Q: What does rev-vdW-DF2 give for SiH3Cl adsorbed on Si-terminated TaSi2(10-12) (remark: this method missed its lab check)?
A: The adsorption energy E_ads (negative = bound) is -0.96 eV and the ΔE_f (vs. SiH₄(g), HCl(g), H₂(g)) is -1.72 eV.

Task: estimate the r²SCAN+rVV10 in VASP result for MeSO3H adsorbed on amorphous SiO2 with 4.1 F per nm² (0.69 intact molecules per nm²) (remark: not checked against measurements; one small patch, and a learned potential made the glass; the surface is metastable, as it has a lower form).
Answer: adsorption energy (negative if bound) -0.69 eV

Q: What does RPBE-D3//r²SCAN+rVV10 give for AlMe3 adsorbed on zinc-blende ZnS(110), with one H2S for each top Zn, a third of them split into SH and H (0.82 intact molecules per nm²) (remark: not checked against measurements; counts from the monomer, though the vapour can be largely dimers)?
A: The adsorption energy (negative if bound) is -0.84 eV.

Task: estimate the ωB97M-V//r²SCAN+rVV10 result for 3-hexyne adsorbed on bare Cu2O(111) (0.81 intact molecules per nm²) (remark: the surface is metastable, as it has a lower form; a bond of the surface opens).
Answer: adsorption energy (negative if bound) -1.78 eV

Task: estimate the RPBE//rev-vdW-DF2 result for H₂(ads) on O-precovered Mo(110) with an O areal density of 8.0 × 10^14 cm⁻² (slab area 1.12 × 10⁻¹⁴ cm² per cell) (remark: the same calculation in rev-vdW-DF2 missed its lab check on clean surfaces).
Answer: adsorption energy E_ads (negative = bound) 0.02 eV

Task: estimate the HSE06-D3//r²SCAN+rVV10 result for aniline adsorbed on Si(110), with one H on each top Si atom (0.80 intact molecules per nm²) (remark: not checked against measurements).
Answer: adsorption energy (negative if bound) -0.57 eV

Task: estimate the ωB97M-V//r²SCAN+rVV10 result for C₂H₄ on fluorinated monoclinic HfO₂(-111) with 18.3 F/nm² (0.76 intact molecules per nm²) (remark: not checked against measurements; the surface is metastable, as it has a lower form).
Answer: adsorption energy (negative if bound) -0.50 eV

Task: estimate the RPA@PBEsol//r²SCAN+rVV10 result for acetic acid adsorbed on Ru(0001), with a full layer of H in fcc hollows (0.99 intact molecules per nm²) (remark: not checked against measurements).
Answer: adsorption energy (negative if bound) -0.25 eV

Task: estimate the RPBE//rev-vdW-DF2 result for SiCl4 adsorbed on Si-terminated tetragonal MoSi2(112) precovered with 12.1 O per nm² (1.24 nm² cell) (remark: the same calculation in rev-vdW-DF2 missed its lab check on clean surfaces; the surface itself rearranges; the layer has a lower arrangement that the search missed; may include a further rebuilding of the surface).
Answer: adsorption energy E_ads (negative = bound) 0.27 eV and change in E_ads with respect to the pristine surface (positive = less strongly bound) 0.04 eV

Task: estimate the r²SCAN+rVV10 result for Zr(OiPr)4 adsorbed on hydroxylated α-Al2O3(0001), with 15.3 bridging OH per nm² (0.73 intact molecules per nm²) (remark: not checked against measurements; counts from the monomer, though the vapour can be largely dimers).
Answer: adsorption energy (negative if bound) -2.10 eV

Task: estimate the HSE06-D3//r²SCAN+rVV10 result for AlEt3 adsorbed on amorphous InGaZnO4 with 6.9 OH per nm² (0.86 intact molecules per nm²) (remark: not checked against measurements; one small patch, and a learned potential made the glass; counts from the monomer, though the vapour can be largely dimers; the surface is metastable, as it has a lower form; at best metastable, as a reacted form is lower in r2SCAN+rVV10).
Answer: adsorption energy (negative if bound) -2.09 eV

Task: estimate the rev-vdW-DF2//r²SCAN+rVV10 result for GeH₄ adsorbed on the chlorine-terminated Si₀.₅Ge₀.₅(100) surface with a (2×1) dimer reconstruction and a single Cl on each dimer atom (0.82 intact molecules per nm²) (remark: not checked against measurements; one random arrangement of the alloy).
Answer: adsorption energy (negative if bound) -0.13 eV

Q: What does HSE06-D3//r²SCAN+rVV10 give for W(CO)₆(ads) on β-Si₃N₄(0001), surface termination 6.0 OH/nm² + 6.0 NH/nm² (0.67 intact molecules per nm²) (remark: not checked against measurements; the surface is metastable, as it has a lower form)?
A: The adsorption energy (negative if bound) is -0.69 eV.

Q: What does r²SCAN+rVV10 give for Ta(NtBu)(NEt2)3 adsorbed on TiN(111), with a full layer of NH in the places of the next N (0.68 intact molecules per nm²) (remark: not checked against measurements; an idealized termination)?
A: The adsorption energy (negative if bound) is -1.16 eV.

Task: estimate the optB88-vdW//rev-vdW-DF2 result for Ni(111) with adsorbed C₂H₆ (remark: the same calculation in rev-vdW-DF2 missed its lab check).
Answer: adsorption energy E_ads (negative = bound) -0.30 eV and E_f (vs. CH₄(g), H₂(g)) 0.41 eV

Task: estimate the r²SCAN+rVV10 result for H₂O₂(ads) on freestanding ML-MoS₂ (0.72 intact molecules per nm²) (remark: not checked against measurements).
Answer: adsorption energy (negative if bound) -0.23 eV

Q: What does r²SCAN+rVV10//rev-vdW-DF2 give for Al(CH3CH(CH2)CH3)2(acac) adsorbed on Al/Ir-terminated IrAl(110) (acac: acetylacetonate) (remark: the same calculation in rev-vdW-DF2 missed its lab check)?
A: The adsorption energy E_ads (negative = bound) is -2.28 eV and the formation energy relative to Al(s), CH₄(g), H₂O(g) and H₂(g) is 7.48 eV.

Q: What does optB88-vdW give for the SiH₂Cl₂/C54-TiSi₂(001) adsorption system with a bare substrate (0.64 intact molecules per nm²) (remark: not checked against measurements; the thin slab distorts; the surface is metastable, as it has a lower form; at best metastable, as a reacted form is lower in r2SCAN+rVV10)?
A: The adsorption energy (negative if bound) is -1.18 eV.

Q: What does HSE06-D3//r²SCAN+rVV10 give for SiH3(NMe2) adsorbed on hydroxylated wurtzite ZnO(10-10), with 3.0 terminal OH, 3.0 bridging OH and 3.0 H2O per nm² (0.75 intact molecules per nm²) (remark: not checked against measurements; at best metastable, as a reacted form is lower in r2SCAN+rVV10)?
A: The adsorption energy (negative if bound) is -0.59 eV.

Q: What does rev-vdW-DF2//r²SCAN+rVV10 give for HfBr4 adsorbed on bare monoclinic WO3(001) (coverage 0.92 per nm², intact) (remark: not checked against measurements)?
A: The adsorption energy (negative if bound) is -1.32 eV.

Task: estimate the HSE06-D3//r²SCAN+rVV10 result for EtI adsorbed on hydroxylated monoclinic ZrO2(-111), with 4.5 bridging OH per nm² (0.75 intact molecules per nm²) (remark: not checked against measurements).
Answer: adsorption energy (negative if bound) -0.91 eV

Task: estimate the RPBE//rev-vdW-DF2 result for adsorbed SiF₂I₂ on the Si-terminated (011) facet of IrSi (axes chosen so that b < a < c) (remark: the same calculation in rev-vdW-DF2 missed its lab check).
Answer: adsorption energy E_ads (negative = bound) 0.39 eV and formation energy ΔE_f with respect to gaseous HF, SiH₄, HI and H₂ -2.98 eV

Task: estimate the rev-vdW-DF2//r²SCAN+rVV10 result for SiCl₄ on the clean (11-20) surface of 4H-polytype SiC (0.93 intact molecules per nm²) (remark: the same calculation in r2SCAN+rVV10 missed its lab check; at best metastable, as a reacted form is lower in r2SCAN+rVV10).
Answer: adsorption energy (negative if bound) -0.60 eV

Task: estimate the vdW-DF2 result for MeNH2 adsorbed on bare Co(0001) (coverage 1.19 per nm², intact) (remark: the same calculation in r2SCAN+rVV10 missed its lab check).
Answer: adsorption energy (negative if bound) -0.77 eV